First-principles data

Ba3CaSn2Bi2 intermetallic in #69 | PET-OMat-S (machine-learned potential) | bulk elastic modulus: 28 GPa
cadmium telluride (CdTe) in #160 | DFT (PBEsol) | lowest zone-center optical phonon frequency (negative if imaginary): 20.76 cm^-1
Ru3Ni2Al5 intermetallic in #10 | DFT (PBEsol) | near-Fermi-level density of states (DOS, window half-width ≈ 0.2 eV): 0.242 states/eV per atom | polycrystalline shear modulus in the Voigt-Reuss-Hill approximation: 118.8 GPa | Young's modulus (Voigt–Reuss–Hill average): 297.2 GPa | VRH Poisson's ratio: 0.251 | polycrystalline longitudinal elastic wave velocity vl: 6.997 km/s | transverse elastic wave velocity in the polycrystal: 4.036 km/s
ZrTiOSe in P-6m2 | MACE-MPA-0 (machine-learned potential) | bulk elastic modulus: 158 GPa
strontium zirconium nitride (SrZrN2) in #166 | HSE06 hybrid DFT | calculated minimum direct band gap: 1.739 eV
AlGa4As2Sb3 in #8 | r2SCAN meta-GGA | avg. distance from Ga to its 4 NNs: 2.579 Å
CuGdOSe in #129, uniaxial strain ∥ [100]: +0.75% | AM05+U | magnetic moment per atom: 1.8 μB/atom
Nb3TaC2Se4 in #8 | HSE06+D3(BJ) | V/N: 16 Å^3/atom